Li23Gd6C (Fm-3m, No. 225) / PBE+U / cell volume per atom: 22.5 Å^3/atom